DFT results

[MACE-MPA-0 (machine-learned potential)] Al7BSb4As4 (space group Pm): Voigt–Reuss–Hill shear modulus = 24.54 GPa, VRH Young's modulus = 64.92 GPa, frequency of the highest optical mode at Γ in the computed cell = 417.1 cm^-1, mixing energy relative to B₂SbAs and Al₂SbAs in the R3m structure = 99.59 meV per atom, νH = 0.323, hardness (Vickers, empirical estimate) = 3.706 GPa
[GFN1-xTB (tight binding)] AlAs: Voigt–Reuss–Hill shear modulus = 27.48 GPa, VRH Young's modulus = 72.47 GPa, elastic constant C11 = 89.65 GPa, elastic constant C12 = 55.20 GPa, elastic constant C44 = 37.58 GPa, νH = 0.319; vs experiment: shear modulus 44 GPa, Young's modulus 116 GPa, C11 119.9 GPa (zincblende), C12 57.5 GPa (zincblende), C44 59 GPa, Poisson's ratio 0.3 (zincblende)